PBEsol on HSE06 geometries predicts that the Si(Al)–Hf(Al) pair in AlN (aluminum nitride) (charge +1, spin 1/2, about C1 symmetry, nucleus: Al with 4 N at 1.88 to 1.91 Å, 5.33 Å from the atom with the most spin) (remark: sensitive to the k-mesh) has a ²⁷Al quadrupolar coupling constant of 1.67 MHz and a local spin population from Voronoi analysis of 0.006 electrons. HSE06 gives Y on Al's site next to a vacancy of O in alpha-Al2O3 (R-3c) (charge +1, spin 1/2, about C1 symmetry, nucleus: Al with 5 O at 1.79 to 1.98 Å, 2.94 Å from the atom with the most spin) a ²⁷Al quadrupolar coupling constant of 4.39 MHz, a quadrupole asymmetry parameter of 0.61, a local spin population from Voronoi analysis of 0.136 electrons, an atomic s spin population ρ_s (PAW sphere) of 0.006 electrons, a spin-up minus spin-down p occupation in the atom's PAW sphere of 0.015 electrons and a N_d↑ − N_d↓ in the atom's PAW sphere of 0.010 electrons.